amorphous SiO2 surface at a coverage of 4.1 OH per nm², Si atom (in a molecule with no bond to the surface; bonded to H and 3 N) of intact adsorbed SiH(NMe2)3, coverage 0.69 per nm²; r2SCAN ΔSCF on r2SCAN+rVV10 geometries (remark: not checked against measurements; one small patch, and a learned potential made the glass; the surface is metastable, as it has a lower form); core-level Si 2p3/2 binding-energy shift (relative to Si bonded to H and 3 N in gaseous SiH(NMe2)3): 0.59 eV; initial-state part of the Si 2p3/2 shift (relative to Si bonded to H and 3 N in gaseous SiH(NMe2)3): 1.25 eV; final-state (screening) part of the Si 2p3/2 shift (relative to Si bonded to H and 3 N in gaseous SiH(NMe2)3): -0.66 eV